Computed values

Crystal, Symmetry, System, Method, Result
BaTcO3, "Pm-3m, #221", "double counting: following, kelvin: 600", "PBEsol+DMFT at 600 K with no U on the anions, paramagnetic", "paramagnet's gap by DMFT 0.0 eV; mass enhancement by DMFT 1.8; electronic heat capacity coefficient γ by DMFT, per formula unit 14.8 mJ/(mol K²); paramagnet's largest lasting local moment along one axis by DMFT 0.9 μB; largest instantaneous local moment along one axis by DMFT 1.85 μB"
2H-BaCoO3, "P6_3/mmc, #194", "u: 10.5, double counting: following, kelvin: 600", "PBEsol+DMFT at 600 K with U = 10.5 eV, paramagnetic", "paramagnet's gap by DMFT 0.0 eV; mass enhancement by DMFT 4.0; electronic heat capacity coefficient γ by DMFT, per formula unit 53.7 mJ/(mol K²); paramagnet's largest lasting local moment along one axis by DMFT 0.9 μB; largest instantaneous local moment along one axis by DMFT 1.58 μB"
MnCoP, Pnma, "double counting: fixed, kelvin: 600", "PBEsol+DMFT at 600 K with a fixed double counting, paramagnetic", paramagnet's gap by DMFT 0.0 eV; paramagnet's largest lasting local moment along one axis by DMFT 2.7 μB; largest instantaneous local moment along one axis by DMFT 3.07 μB
V6NiGa, "Pm-3, #200", "double counting: fixed, kelvin: 600", "PBEsol+DMFT at 600 K with a fixed double counting, paramagnetic", "paramagnet's gap by DMFT 0.0 eV; mass enhancement by DMFT 1.4; electronic heat capacity coefficient γ by DMFT, per formula unit 59.1 mJ/(mol K²); paramagnet's largest lasting local moment along one axis by DMFT 0.4 μB; largest instantaneous local moment along one axis by DMFT 1.91 μB"
NaCo4S5, "R-3m, #166", "double counting: fixed, kelvin: 600", "PBEsol+DMFT at 600 K with a fixed double counting, paramagnetic", "paramagnet's gap by DMFT 0.0 eV; mass enhancement by DMFT 2.5; electronic heat capacity coefficient γ by DMFT, per formula unit 58.8 mJ/(mol K²); paramagnet's largest lasting local moment along one axis by DMFT 1.3 μB; largest instantaneous local moment along one axis by DMFT 1.84 μB"
Mn5Be7, P-3m1, "double counting: fixed, kelvin: 600", "PBEsol+DMFT at 600 K with a fixed double counting, paramagnetic", paramagnet's gap by DMFT 0.0 eV; lasting local moment by DMFT 1.8 μB; instantaneous local moment by DMFT 2.62 μB
Nb2MnCo2Ga, "R-3m, #166", "double counting: fixed, kelvin: 600", "PBEsol+DMFT at 600 K with a fixed double counting, paramagnetic", "paramagnet's gap by DMFT 0.0 eV; mass enhancement by DMFT 1.8; electronic heat capacity coefficient γ by DMFT, per formula unit 38.3 mJ/(mol K²); paramagnet's largest lasting local moment along one axis by DMFT 1.3 μB; largest instantaneous local moment along one axis by DMFT 2.41 μB"
Ni2TeO6, "P312, #149", "double counting: following, kelvin: 600", "PBEsol+DMFT at 600 K, paramagnetic", paramagnet's gap by DMFT 1.4 eV; paramagnet's largest lasting local moment along one axis by DMFT 1.8 μB; largest instantaneous local moment along one axis by DMFT 1.87 μB